Computed values

TiRh5Ga4 (P4/mmm), (110) facet, 6.2 Å film / DFT-HSE06 / WF 4.65 eV
YSc5InN7 (R3m), neutral vacancy on the nitrogen sublattice (site 2 of 7), 42-atom cell / DFT-r2SCAN / mean radial displacement of the defect's first coordination shell (positive outward) 0.086 angstrom / greatest distance moved by any host atom 0.111 angstrom
PbCuF4 (C2/m), (010) surface, 8.6 Å film / DFT-PBEsol / largest single-site spin moment (m_max) 0.685 μ_B
o-HfO2 (Pca2_1), fluorine substitutional on oxygen (4-fold site), 1 in 16 / AK13 / calculated largest gap near EF 5.083 eV / calculated ε(lowest unoccupied) − ε(highest occupied) 0.000 eV; vs expt.: undoped HfO2 (phase not stated): band gap = 5.8 eV
MgCd6Te7 (Cm), antimony substitutional on cadmium (site 3 of 3), 1 in 12 / DFT-r2SCAN / net spin magnetisation per cell 1 μ_B / largest single-site spin moment (m_max) 0.421 μ_B
AgCu2 (Fd-3m), neutral Ag vacancy, 24-atom cell / WC / density of states within about 0.4 eV of the Fermi energy 0.314 states/eV per atom
CuSbTe (Pnma), (110) facet, 8.2 Å film / DFT-HSE06 (remark: doubtful: it includes the strain energy of another functional's geometry) / surface energy γ 0.44 J/m2
Ga6AlAs6Sb (R3m), neutral vacancy on the gallium sublattice (site 6 of 6), 42-atom cell, from the pure elements / DFT-r2SCAN / formation energy E_f 2.53 eV
CoPt (P4/nmm), (001) facet, 14.4 Å film / PBEsol+DMFT / maximum dynamically screened moment of a d shell in the paramagnetic state 1.267 μ_B / maximum equal-time d-shell moment 1.790 μ_B / quasiparticle mass enhancement 2.844
ZrTiSe4 (P2/m), Al substituting for Zr, 1 in 4 / rVV10 / density of states within about 0.4 eV of the Fermi energy 0.256 states/eV per atom
LaPdSiGe (Amm2) / DFT-HSE06 / density of states within about 0.4 eV of the Fermi energy 0.333 states/eV per atom / ΔH_mix relative to LaPdGe2 (Cmcm) and LaPdSi2 (Cmcm) 10.47 meV/atom
Y4GaTeSe2 (P2/m) / DFT-r2SCAN / density of states within about 0.4 eV of the Fermi energy 0.351 states/eV per atom
ScNbCo2Sb2 (Pmn2_1), (110) facet, 11.3 Å film / DFT-PBEsol / EA 3.84 eV
Mg8Ag6Sn, thin film exposing the (10-11) face, about 13 Å thick (on the ordered crystal's own axes) / DFT-PBEsol / a-axis lattice constant 7.256 angstrom / lattice constant b 7.256 angstrom / mean nearest-neighbour distance 2.744 angstrom / thickness d from the bottommost to the topmost atom 11.15 angstrom
AgNi2GaF8 (Cmmm), (100) facet, 10.0 Å film / DFT-HSE06 / net magnetization 0.33 μB per atom
Ca2Cu4AlGe3 (C222), gold substitutional on copper (site 3 of 3), 1 in 12 / AM05 / density of states within about 0.4 eV of the Fermi energy 0.381 states/eV per atom